C dangling bond with three Si back-bonds and added NH$_2$ near the SiO$_2$ interface on the polar faces of 4H-SiC, in the 4H-SiC, 1.0 Å away from interface 2 with SiO$_2$, C face (000$\bar{1}$) / hybrid DFT (HSE06) (remark: one site in one model; a lower structure may be missing; its depth differs with its charge; this method missed its lab check) / ε(+1/0) − E$_{VBM}$, 4H-SiC: 0.60 eV